| Compound | Space group | Functional | Result |
|---|---|---|---|
| Sr$_{2}$YH$_{7}$ | Imm2 | HSE06 hybrid DFT | calculated smallest valence-to-conduction band separation at the same k-point 2.56 eV |
| BaMgGa$_{3}$ | I$\bar{4}$m2 | r2SCAN meta-GGA | calculated E$_{g}$ 0.00 eV |